Computed values

LC-ωPBE-D3(BJ)/SMD//B3LYP-D4 run on aqueous reaction of water with the TiO₂ model cluster Ti(OH)F₂-OTi(OH)₃ that breaks the Ti–O bond, 3 further explicit waters, in pure water, hydrolysis (remark: this method missed its lab check; the metal has fewer neighbors than in many solids, so may react far more easily than its film; the metal may hold too few waters; ωB97M-V's barriers on metals are below measured ones; forms with a further bridge, which can be much lower, were left out) finished: effective activation Gibbs energy at 25 °C (maximum rise above the lowest preceding minimum, reactants included) = 31.4 kJ mol⁻¹, log10 of the reaction rate per bond in 1/s from the Eyring equation for pure water at 25 °C = 7.3
PBEsol on HSE06 geometries run on HfO₂/nitrided-SiO₂ gate stack on Si(001), model's 7 Hf atoms bonded to seven O in the amorphous HfO2 in a stack (remark: atoms' shifts narrowly missed their lab check; one small model of the interface; the frozen core made Hf's shifts 21% too large in test molecules) finished: mean Hf 4f chemical shift (initial state) from the average binding energy in the bulk-like region of the amorphous HfO₂ = 0.14 eV, minimum Hf 4f binding-energy shift in the initial-state approximation, referenced to the mean line inside the amorphous HfO₂ layer = -0.27 eV, maximum initial-state Hf 4f XPS chemical shift, measured from the mean peak position inside the amorphous HfO₂ = 0.46 eV
optB88-vdW on rev-vdW-DF2 geometries run on bare Ru(0001), ordered monolayer of the phosphonic acid C18H39O3P (R-PO(OH)2 → RPO3H* + ½ H2, R = octadecyl), 3.17 molecules per nm², 1 per cell (remark: not checked against measurements; noisy by about 0.05 eV) finished: Φ_bare = 5.32 eV
r²SCAN run on amorphous In-Ga-Zn-O (In:Ga:Zn = 4:1:1), In atom (bonded to 5 O; 3.39 Å from the defect) at interstitial H (charge +1; as a hydroxyl; nearest metals Zn at 2.3 Å, Ga at 2.5 Å, In at 2.6 Å, In at 3.4 Å and In at 3.4 Å) (remark: not checked against measurements; a learned potential made the glass; includes a lasting rearrangement of the glass; without the cell's charged background, about 0.2 eV higher per unit of positive charge; with the core hole its sign may differ) finished: initial-state In 1s core-level binding energy shift relative to the In average in the defect-free film = -0.03 eV, initial-state ΔBE(In 1s) vs. the same atom without the defect = -0.07 eV
r²SCAN run on Al₃Li (Pm3̄m), Oᵢ–V_Al center finished: relaxation volume in a 216-site supercell = -0.6 Å3, d_min(defect–Al) = 1.90 Å, separation between the O defect and the vacancy center = 2.18 Å, Bader charge on the O point-defect atom = -1.92 e
LAK with a full core hole on r2SCAN geometries run on amorphous In-Zn oxide (In:Zn = 1:5), O atom (neighbours Zn at 1.96 Å (which has 4 O), Zn at 1.98 Å (4 O), Zn at 2.06 Å (5 O), In at 2.23 Å (6 O)), defect-free, quenched sample 3, 1 eV broadening, energy scale calibrated to ZnO's measured peak (remark: such values missed their lab check; a learned potential made the glass) finished: O K-edge XANES onset energy at σ = 0.25 Mb = 531.79 eV, centroid energy of the O K-edge absorption spectrum between 528 and 548 eV = 538.23 eV, O K-edge XANES peak energy (peak 1 of 2) = 534.4 eV, energy of the 2nd of 2 maxima in the oxygen K-edge X-ray absorption spectrum = 536.5 eV
harmonic transition-state theory on RPBE//rev-vdW-DF2 run on reaction H2* → 2 H* on Si-terminated IrSi(011) (axes b < a < c) precovered with 15.3 Si per nm², 1.57 nm² cell (remark: the surface itself rearranges; the layer is metastable) finished: log10(k_rev/s⁻¹) at 300 °C, per site at unit coverages = -4.1
optB88-vdW//rev-vdW-DF2 run on the reaction SiHF3* → SiHF2* + F* on Pt(111) (remark: not checked against measurements) finished: reaction energy with each species adsorbed separately = 1.14 eV
HSE run on zinc-blende ZnS (F-43m), Be migration by the interstitial mechanism, path: the lowest for long-range travel, charge +2 (remark: not checked against measurements) finished: lowest principal value of the elastic dipole difference, saddle point minus orientation-averaged ground state (positive = expansive) = -2.3 eV, second-largest eigenvalue of the migration dipole tensor P_sad − ⟨Pgs⟩, ground state averaged over its orientations, positive sign for dilation = -0.4 eV, largest eigenvalue of ΔPij = Pij(saddle) − ⟨Pij(ground state)⟩ averaged over orientations (positive for lattice expansion) = 3.8 eV
transition-state theory with Eckart tunneling on ωB97M-V//ωB97X-D3(BJ) run on bimolecular gas-phase exchange ReF₆ + SiCl₄ → ReClF₅ + SiCl₃F (remark: not checked against measurements; strong spin-orbit coupling is left out) finished: log10 P_rxn (per collision, T = 100 °C, high-pressure limit) = -22.6, log10 P_rxn (per collision, T = 200 °C, high-pressure limit) = -19.0, log10 P_rxn (per collision, T = 300 °C, high-pressure limit) = -16.6, log10 P_rxn (per collision, T = 400 °C, high-pressure limit) = -14.9
HSE06 ΔSCF run on model 2 of the amorphous SiO₂/amorphous InGaZnO₄ heterostructure, Zn atom (bonded to 3 O at 1.89 to 1.97 Å and 1 F at 2.14 Å; bonded to the added F; 4.2 Å into the amorphous InGaZnO4 from the interface) at an O vacancy with added F (charge +1; 3.5 Å into the amorphous InGaZnO4 from the interface) in a stack (remark: atoms' shifts narrowly missed their lab check; one small model of the interface) finished: Zn 2p XPS peak shift toward higher binding energy from the average position inside the amorphous InGaZnO₄ before the defect is introduced = 0.96 eV
GGA-PBEsol run on substitutional Mn on the Ni site at the NiAl(110)/Ru(0001) coincidence interface, one solute atom per 0.93 nm², matched at 8:15 surface cells, rotated by 30°, Ru strained by -0.2% and -2.2% (remark: the same calculation in r2SCAN missed its lab check; an idealized interface, with no sites tried inside the Ru; the conductor would break within itself first) finished: change in ideal work of separation per segregant atom, Rice-Wang thermodynamic model, segregant on the NiAl fracture surface (negative if embrittling) = 0.47 eV
GGA-PBEsol run on hydroxylated α-Al₂O₃(0001) (15.3 bridging OH/nm²), band of the bend of OH bonded to two Al (the 2nd highest in wavenumber of 4 such; one mode per cell) at the reacting site after the step O-SiMe3* + ZnEt2 → O-ZnEt* + SiMe3Et (earlier: SiMe3(NMe2) binds at O-H and loses NMe2 as HNMe2), 1.4 nm² cell (remark: such values missed their lab check in r2SCAN+rVV10; another conformer than in r2SCAN+rVV10; the product may have lower forms) finished: harmonic frequency = 920 cm⁻¹
r²SCAN run on amorphous In-Zn oxide (In:Zn = 5:1), O atom (bonded to 2 In and 2 Zn; 3.54 Å from the defect) at an O vacancy with one H 3.4 Å away (charge -1; as H on metal; the missing O was bonded to 3 In and 1 Zn; the metals nearest to the vacant site are In at 1.7 Å, In at 2.0 Å, In at 2.4 Å, In at 2.5 Å and Zn at 3.7 Å) (remark: such values missed their lab check; a learned potential made the glass; the structure isn't a minimum in HSE06; it may ionize in a larger cell; metals trap two of the electrons, and in HSE06 such forms are almost never as stable as charge +1) finished: C_Q(¹⁷O) = -2.12 MHz, EFG asymmetry parameter η = 0.87
HSE06 ΔSCF on r2SCAN+rVV10 geometries run on hydroxylated wurtzite ZnO(10-10), with 3.0 terminal OH, 3.0 bridging OH and 3.0 H2O per nm², Si atom (in Cl5Si2; bonded to 2 Cl and Si, and to O of the surface) of the adsorbed product of the step O-H* + Si2Cl6 → O-Si(SiCl3)Cl2* + HCl (SiCl3 = trichlorosilyl), coverage 0.75 per nm² (remark: its lab check passed, but had no case like this; the product may have lower forms) finished: binding energy Eb of the silicon 2p3/2 level with respect to the vacuum level of the surface without adsorbates (calibrated to one measured line) = 107.20 eV
DD-r2SCAN run on IGZO (P2/m), F_O–Fᵢ center, with its cations ordered, on the O site with 2 Ga + 2 Zn neighbours at a mean 1.99 Å, net spin 2 μB at charge +2 and 1 μB at charge +1, in a metastable form at charge +1 finished: total mass-weighted distortion ΔQ (+2/+1) = 3.31 amu^½ Å, maximum atomic displacement between charge states +2 and +1 = 0.19 Å